First-principles data

r2SCAN molecular dynamics predicts that the recoil ejection of O from the surface of fluorinated anatase TiO2(101), with 5.2 terminal F and 5.2 bridging F per nm² (oxygen at a depth of 1.99 Å from the slab's highest atom, attached through 3 O–Ti bonds, recoiling perpendicularly outward, 0 K, 1.16 nm² cell) (remark: not checked against measurements) has an est. post-escape outward K.E. of O (recoil energy 11.64 eV) of 0.15 eV and an est. post-escape outward K.E. of O (recoil energy 12.28 eV) of 1.09 eV.